First-principles data

[r²SCAN] tetragonal ordered Hf0.5Ti0.5Li (space group P4mm): mass density = 5.026 g/cm³, ⟨dNN⟩ = 2.929 Å, unit cell dimension a = 3.010 Å, c-axis lattice parameter = 8.764 Å, avg. 1NN shell distance (Li site) = 3.158 Å